First-principles data

We ran HSE03 on Ba2SrPbF4Cl2I2 in No. 6 (remark: doubtful: it includes the strain energy of another functional's geometry) and found that its energy of mixing from BaSrF2ClI and BaPbF2ClI in the Pm structure is -6.615 meV/atom.